First-principles data

formula; system; theory; remark; energy of substitution [eV]
Ruddlesden–Popper Ti₂Sr₃O₇; Br substitutional on O (site 2 of 3), 1 in 14; DFT-r2SCAN; doubtful; 3.61